Calculated properties

According to PBEsol, ordered Pd2NiSi3.5Ge0.5 (Cm) has a formation energy of -0.39 eV/atom.

At the PBEsol level, In3Se4 (Fd-3m) shows a formation energy of -0.45 eV/atom.

At the PBEsol level, Ag substituting for Cr in CrIr3 (Pm-3m) (1 in 8) shows a substitution energy of 2.29 eV.

At the HSE06 level, a Br substitutional on Se in Ga2Se2Te (I41md) (1/16 substitution) shows a computed widest gap near the Fermi level of 2.470 eV and a computed gap between filled and empty levels of 0.000 eV.

According to PBEsol, the (010) surface of Fe4Co3PtNi2 (Amm2) (5.4 Å film) has a surface energy of 2.74 J/m2.

At the HSE06 level, RbHgF2Br (1 1 0) (P21/m) (11.7-Å-thick slab) shows a computed smallest direct gap of 3.891 eV.

According to r2SCAN, a neutral P vacancy in InAl3N3P (Pm) (32-atom cell) has a computed widest gap near the Fermi level of 1.414 eV and a computed gap between filled and empty levels of 0.000 eV.

According to vdW-DF3-opt2, the (010) surface of Ba2SrS3 (Immm) (9.3 Å film) (remark: doubtful: it includes the strain energy of another functional's geometry) has a surface energy of 0.47 J/m2.